| Formula | System | Method | Remark | Gallium-71 quadrupolar coupling C_Q [MHz] |
|---|---|---|---|---|
| a-InGaZnO$_4$ at a low density of 5.24 g/cm³ | Ga atom (bonded to 4 O; to 5 O without the defect; 2.27 Å from the defect) at an O vacancy holding one H (charge -1; as H on metal; the missing O was bonded to 1 In, 2 Ga and 1 Zn; nearest metals Zn at 1.6 Å, In at 2.0 Å, Ga at 2.3 Å, In at 3.2 Å and Ga at 3.4 Å) | HSE06 on r2SCAN geometries | such values missed their lab check; a learned potential made the glass; it may ionize in a larger cell; metals trap two of the electrons, and in HSE06 such forms are almost never as stable as charge +1; the sign means little, as η is near 1 | 12.3 |